First-principles data

Compound & Space group & System & Method & Remark & Result \\
\hline
tetragonal TaAs (tantalum arsenide) & I4$_1$md, No. 109 & free-standing 4.1 nm thick (001) film, non-symmetric slab, 28 layers of atoms with tantalum topmost, at 300 K, current parallel to the less resistive <100> axis in the film plane & RPBE on rescaled r2SCAN geometries & not checked against measurements; the relaxation wasn't fully converged & ballistic conductance per unit width at E − E$_F$ = -0.2 eV 14.2 G₀/nm; ballistic conductance per unit width at E − E$_F$ = -0.1 eV 12.3 G₀/nm; ballistic conductance per unit width at E − E$_F$ = +0.1 eV 6.40 G₀/nm; ballistic conductance per unit width at E − E$_F$ = +0.2 eV 7.02 G₀/nm \\
orthorhombic TiSi$_2$ (titanium disilicide) & Fddd, No. 70 & free-standing 1.24 nm thick (111) film, a the shortest and c the longest lattice parameter, 20-atomic-layer film, Si-terminated top and bottom by a cut 0.28 Å above the next Si layer, Cl coverage of 4.4 atoms/nm² as an ordered layer on the top face, temperature 300 K, transport direction [1-10] & PBEsol on rescaled r2SCAN geometries & not checked against measurements & conductance per unit width in the ballistic limit 6.66 G₀/nm; Sharvin conductance per unit cross section G$_{Sh}$/A 0.418 ×10¹⁵ S/m²; ratio of ballistic conductance per cross-sectional area to that of the bulk 0.670; conductivity relative to bulk at the same constant relaxation time 0.288 \\
tetragonal Ta$_2$Si (ditantalum silicide) & I4/mcm, No. 140 & free-standing 0.39 nm thick (101) film, [1-1-1] transport at 300 K, 6 atomic layers, two Ta-terminated surfaces with an as-cut outer Ta–Si interlayer distance of 0.34 Å & PBEsol on rescaled r2SCAN geometries & not checked against measurements & ballistic conductance per unit width at E − E$_F$ = -0.2 eV 3.42 G₀/nm; ballistic conductance per unit width at E − E$_F$ = -0.1 eV 2.98 G₀/nm; ballistic conductance per unit width at E − E$_F$ = +0.1 eV 2.16 G₀/nm; ballistic conductance per unit width at E − E$_F$ = +0.2 eV 1.99 G₀/nm \\
AuAl2 & Fm-3m & free-standing 0.21 nm thick (110) film, 1 atomic layer, 300 K, current along [1-10] & PBEsol + non-self-consistent spin-orbit coupling on rescaled r2SCAN geometries & not checked against measurements & ballistic conductance per unit width at E − E$_F$ = -0.2 eV 2.68 G₀/nm; ballistic conductance per unit width at E − E$_F$ = -0.1 eV 3.25 G₀/nm; ballistic conductance per unit width at E − E$_F$ = +0.1 eV 3.69 G₀/nm; ballistic conductance per unit width at E − E$_F$ = +0.2 eV 3.92 G₀/nm \\
NbAs & I41md & free-standing 1.81 nm thick (112) film, 16 atomic layers, unlike faces with the top one Nb-terminated, 300 K, current along [1-10] & RPBE on rescaled r2SCAN geometries & not checked against measurements; functionals differ widely on its moments & conductance per unit width in the ballistic limit 2.52 G₀/nm; Sharvin conductance per unit cross section G$_{Sh}$/A 0.107 ×10¹⁵ S/m²; ratio of ballistic conductance per cross-sectional area to that of the bulk 1.77; conductivity relative to bulk at the same constant relaxation time 0.435; percentage of ballistic conductance carried by majority-spin electrons 53 % \\